First-principles data

Q: What does PBEsol give for Hf2ZrTi3N6 (C2/m) (at 3 GPa)?
A: The electronic DOS in a window of about ±0.4 eV centered on the Fermi energy is 0.375 states/eV per atom.

Q: What does vdW-DF2 give for Cu₅Si (No. 65)?
A: The V/N is 13 Å^3/atom.

Q: What does optB88-vdW give for Ga2AlP2As (P-3m1) (at 6 GPa)?
A: The V/N is 17 Å^3/atom.

Q: What does r2SCAN+D3(BJ) give for TiZrHf₂S₈ (No. 6) (remark: doubtful: the cell and its end members may not have kept one structure)?
A: The energy relative to the composition-weighted average of HfZrS₄ and HfTiS₄ in their P2/m forms is 7.545 meV atom⁻¹.

Q: What does PBEsol give for Be₄HgS₅ (No. 119) (remark: without LO-TO splitting)?
A: The highest Γ-point phonon frequency is 634 1/cm.

Q: What does PBEsol give for Al₄CO₄ (No. 36) (+1% uniaxial strain along [010])?
A: The E_strain is 0.459 meV atom⁻¹ and the tension-positive uniaxial stress is 1.185 GPa.

Q: What does MACE-MPA-0 (machine-learned potential) give for Co₂Mn₂YLaP₄ (No. 21)?
A: The GH is 66.98 GPa, the Hill Young's modulus EH is 167.2 GPa, the isotropic Poisson ratio (VRH) is 0.248, the longitudinal acoustic velocity (polycrystalline average) is 5.543 km s⁻¹, the polycrystalline shear wave velocity is 3.207 km s⁻¹ and the θD from the mean sound velocity is 431.9 K.

Task: estimate the HSE06+BSE result for ordered Sn₀.₅Ge₀.₅O₂ (No. 30).
Answer: index of refraction at 589 nm (excitons included) 2.046

Q: What does MACE-MPA-0 (machine-learned potential) give for PbCdAgNaO₄ (No. 82)?
A: The GH is 15.60 GPa, the Hill Young's modulus EH is 43.08 GPa, the highest Gamma-point phonon wavenumber of the calculated cell is 490.8 1/cm, the energy relative to the composition-weighted average of Ag₂CdPbO₄ and Na₂CdPbO₄ in their I-42m forms is -4.419 meV atom⁻¹ and the isotropic Poisson ratio (VRH) is 0.381.

Q: What does MACE-MPA-0 (machine-learned potential) give for Rh₂CaO₆ (No. 162)?
A: The stiffness matrix element C44 is 30.96 GPa, the isotropic Poisson ratio (VRH) is 0.323, the longitudinal acoustic velocity (polycrystalline average) is 5.457 km s⁻¹, the polycrystalline shear wave velocity is 2.791 km s⁻¹ and the θD from the mean sound velocity is 393.6 K.

Q: What does PET-OMAD-S (machine-learned potential) give for MgGa2 (Fd-3m) (remark: without LO-TO splitting)?
A: The highest Γ-point phonon frequency is 245 1/cm.

Q: What does SevenNet-l3i5+D3(BJ) (machine-learned potential) give for RbCsP₂F₈ (No. 5)?
A: The GH is 3.53 GPa, the Hill Young's modulus EH is 9.86 GPa, the isotropic Poisson ratio (VRH) is 0.397, the longitudinal acoustic velocity (polycrystalline average) is 2.609 km s⁻¹, the polycrystalline shear wave velocity is 1.078 km s⁻¹ and the θD from the mean sound velocity is 134.5 K.

Task: estimate the r2SCAN result for CdZn5S4Se2 (P3m1) (at 2 GPa) (remark: without LO-TO splitting).
Answer: highest Γ-point phonon frequency 353 1/cm

Task: estimate the HSE06 result for ordered Sc₀.₅In₀.₅N (No. 115).
Answer: calculated E_gap 2.3 eV

Task: estimate the rVV10 result for SrAlSn3 (I4mm) (remark: doubtful: it includes the strain energy of another functional's geometry).
Answer: formation energy per atom -0.2 eV per atom

Q: What does r2SCAN+rVV10 give for InPt₃Sb (No. 187)?
A: The V/N is 19 Å^3/atom.

Task: estimate the r2SCAN result for MnBaGe (No. 129) (-1% biaxial strain in the (100) plane) (remark: doubtful: this method may have relaxed the cell to another structure than the given one; without LO-TO splitting).
Answer: highest Γ-point phonon frequency 211 1/cm

Q: What does HSE12 give for FeCoAl2 (Fm-3m) (at 5 GPa)?
A: The calculated E_gap is 0.0 eV.

Task: estimate the PBEsol result for Cs₂Sr₂PBi (No. 99).
Answer: calculated E_gap 1.0 eV

Task: estimate the HSE06 result for Hg₂Zn₂SeTe₃ (No. 25).
Answer: calculated E_gap 0.7 eV

Q: What does r2SCAN give for In₂MgO₄ (No. 160)?
A: The formation energy per atom is -2.1 eV per atom.

Task: estimate the PBEsol result for AlRh₂Mo (No. 139).
Answer: bulk modulus B0 246 GPa

Task: estimate the r2SCAN+D3(BJ) result for PtHf₂S₅Se (No. 156).
Answer: V/N 22 Å^3/atom

Task: estimate the HSE12s result for ZrTaCGe (No. 187).
Answer: electronic DOS in a window of about ±0.2 eV centered on the Fermi energy 0.458 states/eV per atom

Q: What does PBEsol give for AuAg₃Li₄S₄ (No. 12)?
A: The average high-frequency dielectric constant is 6.190 and the polarization-averaged long-wavelength refractive index is 2.488.

Task: estimate the PBEsol result for Co4ZrTaSi4 (Cmmm).
Answer: electronic DOS in a window of about ±0.4 eV centered on the Fermi energy 0.550 states/eV per atom, GH 119.3 GPa, Hill Young's modulus EH 302.4 GPa, highest Gamma-point phonon wavenumber of the calculated cell 552.0 1/cm, energy relative to the composition-weighted average of Co₂ZrSi₂ and Co₂TaSi₂ in their I4/mmm forms 0.950 meV atom⁻¹ and isotropic Poisson ratio (VRH) 0.267

Q: What does PBEsol give for CdPd₂Pt (No. 123)?
A: The V/N is 16 Å^3/atom.

Task: estimate the LDA result for SnCd₃Se₄ (No. 121) (+1% uniaxial strain along [100]).
Answer: V/N 29 Å^3/atom

Task: estimate the HSE06+BSE result for alpha-AlNaO₂.
Answer: electron–hole binding energy of the lowest direct excitonic state 0.695 eV, lowest dipole-allowed exciton energy 6.233 eV, strong-absorption edge at α = 10 × 10⁴ cm⁻¹ 6.040 eV, 589 nm reflectivity 7.011 % and index of refraction n for 589 nm light 1.720
In experiments on AlNaO2 (Pna21), the refractive index is 1.566 (at 589 nm).

Q: What does rVV10 give for Hf₃S₂Se₂Te₂ (No. 156)?
A: The lowest optical-branch frequency at the BZ center (negative for an imaginary mode) is 16.59 1/cm.

Q: What does PBEsol give for TeO₂ (No. 43)?
A: The cell parameter along the b axis is 10.55 Å, the unit-cell parameter c is 4.575 Å, the mass density is 5.679 g cm⁻³ and the mean nearest-neighbour (NN) spacing is 1.907 Å.
In the lab, TeO2 (α (paratellurite), P41212) shows a density of 6 g/cm³ (single crystal).

Q: What does AM05 give for Ti3Pt2PdCu2Al (Amm2) (remark: doubtful: it includes the strain energy of another functional's geometry)?
A: The formation energy per atom is -0.6 eV per atom.